- Pb2SnSeTe2 (P3m1, trigonal), (11-20) surface, 6.7 Å film: HSE06 VBM depth below vacuum 4.79 eV